{"compound": "trigonal CaMg5P4(11-20) surface", "space_group": "P-3m1", "system": "8.4 Å thin film", "method": "PET-MAD-S 1.6+D3(BJ) (machine-learned potential)", "surface formation energy [J/m^2]": 1.20}
{"compound": "tetragonal Pt2PdAu9", "space_group": "P4/mmm", "method": "BEEF-vdW", "electronic density of states near the Fermi level (within about 0.4 eV) [states/eV per atom]": 0.414}
{"compound": "tetragonal SrSiAs2", "space_group": "I-42d", "method": "r²SCAN-L", "calculated bandgap energy [eV]": 1.04}
{"compound": "orthorhombic Sc2IrBiO8", "space_group": "Cmmm", "system": "neutral antisite Bi on the Sc sublattice (BiSc), supercell size: 24 atoms, reference: pure elements", "method": "DFT (r2SCAN)", "remark": "not the ground state; doubtful", "defect formation enthalpy ΔH_f [eV]": 7.29}
{"compound": "orthorhombic BaAg2AlSe4", "space_group": "I222", "method": "hybrid DFT (HSE06)", "electronic density of states near the Fermi level (within about 0.4 eV) [states/eV per atom]": 0.261}
{"compound": "Pd3Au2AgSn6", "space_group": "C2/m", "method": "PET-OMat-S (machine-learned potential)", "formation enthalpy [eV per atom]": -0.32}
{"compound": "hexagonal Ti3Pd2PtIn3", "space_group": "P-62m", "method": "BEEF-vdW", "calculated bandgap energy [eV]": 0.00}
{"compound": "Sc5SbSe5", "system": "(100) thin film, slab thickness of about 12 Å, indexed in the ordered cell, Sc atoms nearest the surface replaced with Al", "method": "DFT (PBEsol)", "average nearest-neighbor distance ⟨d_NN⟩ [Å]": 2.603, "geometric thickness (center to center of the outermost atoms) [Å]": 10.33, "nearest-neighbour separation between a substitutional atom and the host film [Å]": 2.529}
{"compound": "Ta", "space_group": "Im-3m", "system": "(001) surface, 8.2 Å film", "method": "hybrid DFT (HSE06)", "remark": "doubtful: it includes the strain energy of another functional's geometry", "surface formation energy [J/m^2]": 2.62, "experimental value": "Ta (Im-3m): mean surface energy = 2.5 J/m² (solid at melting point)"}
{"compound": "hexagonal BaSi4O9", "space_group": "P-6c2", "system": "substitutional Re impurity at the Si site (ReSi) (4-fold site), 1 of 8 replaced", "method": "MS1", "remark": "doubtful", "calculated largest energy gap near the Fermi level [eV]": 2.486}
{"compound": "cubic BaMnAl3", "space_group": "Pm-3m", "method": "hybrid DFT (HSE06)", "calculated bandgap energy [eV]": 0.00}
{"compound": "LuNi4Cd", "space_group": "F-43m", "method": "BEEF-vdW", "volume per atom [Å^3/atom]": 14.5}
{"compound": "tetragonal TiTa(100) surface", "space_group": "P4/nmm", "system": "4.9 Å thin film", "method": "SG4", "surface formation energy [J/m^2]": 2.21}
{"compound": "tetragonal TiAu8", "space_group": "I4/mmm", "method": "DFT (r2SCAN)", "volume per atom [Å^3/atom]": 17.4}
{"compound": "hexagonal Ca3AsP2", "space_group": "P-62m", "method": "DFT (PBEsol)", "calculated largest energy gap near the Fermi level [eV]": 0.200, "calculated highest occupied to lowest unoccupied eigenvalue gap [eV]": 0.200}
{"compound": "monoclinic ordered Cu2HgGeTe1.5S2.5", "space_group": "Pm", "method": "DFT (r2SCAN)", "enthalpy of mixing ΔH_mix from the Pmn21 end members Cu2HgGeS4 and Cu2HgGeTe4 [meV/atom]": 42.63}
{"compound": "hexagonal NiNbP2", "space_group": "P63/mmc", "method": "PET-OMat-S (machine-learned potential)", "VRH shear modulus G [GPa]": 100.8, "polycrystalline Young's modulus (Hill) [GPa]": 251.9, "C11 [GPa]": 290.9, "C12 [GPa]": 133.6, "C13 [GPa]": 88.92, "C33 [GPa]": 304.6}
{"compound": "Hg4S3Se", "space_group": "P3m1", "system": "neutral S vacancy (site 1 of 6), 48-atom cell, from the pure elements", "method": "PET-OMat-S+D3(BJ) (machine-learned potential)", "defect formation enthalpy ΔH_f [eV]": 1.18}
{"compound": "orthorhombic IrCuIn4", "space_group": "Fmmm", "system": "neutral antisite In on the Ir sublattice (InIr), calculated in a cell of 24 atoms", "method": "DFT (PBEsol)", "electronic density of states near the Fermi level (within about 0.4 eV) [states/eV per atom]": 0.443}
{"compound": "tetragonal Co2Pt(001) surface", "space_group": "I41/amd", "system": "5.5 Å thin film", "method": "N12", "electronic density of states near the Fermi level (within about 0.2 eV) [states/eV per atom]": 1.565, "degree of spin polarisation around E_F [%]": -68.10, "maximum local spin moment [μB]": 1.830}
{"compound": "tetragonal NaLiTe(100) surface", "space_group": "P4/nmm", "system": "11.2 Å thin film", "method": "hybrid DFT (HSE06)", "electron affinity [eV]": 2.48}
{"compound": "orthorhombic ZrSnS4(110) surface", "space_group": "Imma", "system": "10.3 Å thin film", "method": "optB88-vdW", "VBM depth below vacuum [eV]": 6.20}
{"compound": "Mg2Zn3S5", "space_group": "Imm2", "system": "(100) surface, 7.7 Å film", "method": "rMS-RPBEl", "remark": "doubtful: it includes the strain energy of another functional's geometry", "surface formation energy [J/m^2]": 0.40}
{"compound": "orthorhombic Ca3SnF2", "space_group": "Cmcm", "system": "substitutional Ag impurity at the Ca site (AgCa) (4-fold site), 1 of 12 replaced", "method": "DFT (LDA)", "substitution energy E_sub [eV]": 3.45}